[ωB97X-D3(BJ)] the transition state of the gas-phase reaction SiCl(CH3)3 + cyclo[NHSiH2NHSiH2] → Si(CH3)3(NHSiH2NHSiH2Cl), singlet path; second reactant: a molecular model of a silazane ring of two Si; surface modeled: silicon nitride: Si-Cl distance (forming bond) = 2.65 Å, Si-Cl Mayer bond order (forming bond) = 0.34
[ωB97M-V/SMD//B3LYP-D4] the aqueous oxidation of the Si-C bond of Si(OH)3-CH3 (a cluster model of a low-k organosilicate) by peracetic acid, 3 further explicit waters, etchant at 1 mol/L, multistep oxidation (remark: this method missed its lab check; probably too high, as this functional overestimates saddles with a long O-O bond): Gibbs energy barrier at 25 °C (largest rise from the reactants or any minimum reached first) = 160.8 kJ/mol, log10 of the Eyring rate per bond in s⁻¹ (25 °C, 1 mol/L of etchant) = -15.4, log10 of the second-order Eyring rate constant per bond in L mol⁻¹ s⁻¹ (25 °C, dilute limit) = -15.4
[r²SCAN on r²SCAN+rVV10 geometries] O(2×2)/Ru(0001) surface with hcp-site O at 1/4 ML coverage, reacted Mo(C6H6)2 (split into C6H6Mo (on O and Ru) and C6H6 (with no bond to the surface)), coverage 0.99 per nm² (remark: other products may be lower): work function with the adsorbate = 3.97 eV
[r²SCAN-D4//ωB97X-D3(BJ)] gas-phase formation of ReHCl4 and SiH3SiH2Cl from ReCl5 and Si2H6 via ligand exchange (remark: not checked against measurements; strong spin-orbit coupling is left out): activation enthalpy at 298 K (from separated reactants, triplet path) = 43.6 kJ/mol
[HSE06] diamond cubic Si (Fd-3m), vacancy-Al pair (V_{Si}–Al_{Si}), charge -2, spin 1/2, about C2h symmetry, nucleus: Si with 4 Si at 2.36 to 2.39 Å, 4.02 Å from the atom with the most spin, mean of 4 alike: net spin on the atom (in its Voronoi cell) = 0.009 electrons, net s spin on the atom (in its PAW sphere) = 0.001 electrons, net p spin on the atom (in its PAW sphere) = 0.004 electrons
[HSE06] ZrO2 in the polar orthorhombic Pca2_1 structure with Mo replacing 6.25% of the cations and 3.12% of the cation sites left empty for charge compensation, stress-free, one quasi-random Zr29Mo2O64 cell (remark: not checked against measurements): mean optical permittivity = 4.74
[DD-PBE0] interstitial H in amorphous In-Zn oxide (In:Zn = 1:2), 156-atom sample no. 2 (remark: a learned potential made the glass; not checked against measurements; corrected for the glass's own relaxation): transition level below conduction band (+1/-1, between each charge's most stable site, counting only the hydride at -1) = -0.91 eV, transition level below conduction band (+1/-1, between each charge's most stable site) = -0.52 eV
[r²SCAN+rVV10//rev-vdW-DF2] CH3CH2OH* → CH2CH2OH* + H* on Rh(111) already carrying 6.0 × 10¹⁴ Cl adatoms/cm², 1.01 nm² cell (remark: the same calculation in rev-vdW-DF2 missed its lab check on clean surfaces' barriers; the slab's lower magnetic state isn't used): activation barrier from the adsorbed reactant = 0.83 eV, reverse activation barrier from the separately adsorbed products = 0.54 eV, energy of the transition state less that on the clean surface, both relative to the gas = 0.13 eV